Ba2CaRuO6 (barium calcium ruthenium oxide) in Fm-3m, (110) slab, terminated by 2 O over Ba2CaRuO2 by r2SCAN -> work function 4.32 eV
Mn-Co-Ga compound Mn4Co5Ga in P4/mmm, (101) slab, terminated by MnCo over MnCo and CoGa by r2SCAN -> work function 3.91 eV
Zr4GeSi(001) surface in P4/mcc, terminated by half a layer of GeSi over 4 Zr by r2SCAN -> work function 4.27 eV
TbIrSi3 (terbium iridium silicide) in I4mm, (100) slab, terminated by TbIrSi3 over TbIrSi3 by r2SCAN -> work function 4.31 eV
Zr8CN2 in C2/m, (100) surface, ending in Zr over Zr3N by r2SCAN -> work function 3.45 eV
Ba4GaO (barium gallium oxide) in P21/m, (010) slab, terminated by Ba over Ba2GaO by r2SCAN -> work function 2.05 eV
Ir-Al compound IrAl3 in P63/mmc, (10-11) slab, terminated by Al over 2 Al by r2SCAN -> work function 4.25 eV
CePtAl4Ge2 in R-3m, (10-11) surface, ending in Ce over Al by r2SCAN -> work function 2.94 eV